Computed values

Within r²SCAN+D3(BJ), Cu₂MoCl₆ in R3̄ is found to have a volume per atom of 21 Å3/atom.

A neutral Ti-on-Mn antisite in MnB2TiO6 in R-3 (40-atom cell) was studied in DFT-r2SCAN, where its calculated largest spacing between adjacent energy levels near the Fermi level equals 1.005 eV.